First-principles data

formula & symmetry & functional & result & experiment \\
\hline
AgZn2AlTe4 & I-42m & r²SCAN+rVV10 & mean Bader basin volume V$_{Bader}$ of Ag 24.7 Å^3; mean Bader basin volume V$_{Bader}$ of Zn 17.0 Å^3; mean Bader basin volume V$_{Bader}$ of Al 8.4 Å^3; mean Bader basin volume V$_{Bader}$ of Te 41.6 Å^3 & - \\
Ca$_{3}$GaAlSn$_{2}$ & Imm2, No. 44 & r²SCAN & real part of the dielectric function at 633 nm 14; imaginary part of the dielectric function at 633 nm 18 & - \\
CuGeO$_{3}$ & P2$_{1}$/c, No. 14 & r²SCAN shifted to the HSE06 gap & long-wavelength index of refraction 2.02; clamped-ion dielectric permittivity ε(∞) 4.07; refractive index at 589 nm 2.08; zero-frequency electronic birefringence Δn(0) 0.130; birefringence Δn at 589 nm 0.157; V$_{d}$ 20 & CuGeO3 (Pmma): electronic permittivity 3.5 (along x, axis labelled x in source) \\
IrPt$_{3}$Zn$_{4}$ & P4/mmm, No. 123 & r²SCAN & minimum iridium–zinc bond distance d$_{min}$ 2.62 Å; minimum platinum–zinc bond distance d$_{min}$ 2.66 Å & - \\